Simulation summary

r²SCAN run on Mn13Fe3 [Amm2] finished: volume per atom = 13.8 Å³/atom
r2SCAN+U run on trigonal Rb2PuF6 [P-3m1] finished: F 2p PDOS per atom integrated over occupied states = 5.5, F 2p-band center vs. VBM (occupied states) = -3.02 eV